DFT results

the aqueous conversion of [MoO3(C2H4NO2)]⁻ (distorted trigonal bipyramidal, singlet, ligand bound by 1 O on N and 1 carbonyl O, protonated at amide N) to [MoO3(C2H4NO2)(H2O)]⁻ (octahedral, singlet, ligand bound by 1 O on N and 1 carbonyl O, protonated at amide N), balanced by liquid water; ligand, in any protonation state: acetohydroxamate by LC-ωPBE-D3(BJ)/SMD//B3LYP-D4 with no outer waters (remark: not checked against measurements) -> standard Gibbs energy change at 25 °C 18.4 kJ/mol
second transition state in the aqueous cleavage of the Si-N bond of Si(NH2)2F-NHSiH3 (a cluster model of silicon nitride) by water, no further explicit waters, etchant at 1 mol/L, associative path; at this point: H transfer by B3LYP-D4/C-PCM -> length of the Si–N bond to the leaving group 1.975 Å, magnitude of the imaginary wavenumber 1514 1/cm
Ta(CH$_3$)$_4$Cl adsorbed on the Al-terminated Al$_3$Ta(110) surface by rev-vdW-DF2 (remark: this method missed its lab check) -> formation energy taking Ta(s), CH$_4$(g), HCl(g) and H$_2$(g) as the reference states 1.28 eV
C6* ring-to-chain transformation on the Si-terminated (10$\bar{1}$2) surface of NbSi$_2$, chain-C6: a chain of bare carbon atoms, ring-C6: a ring of bare carbon atoms by rev-vdW-DF2 (remark: the surface itself rearranges) -> stretched C–C distance of the dissociating bond in the transition state 2.03 Å, modulus of the imaginary harmonic frequency of the transition structure on a rigid slab 381 1/cm, transition-state net Bader charge of the adsorbate -4.03 e, ΔZPE‡ (forward) -0.06 eV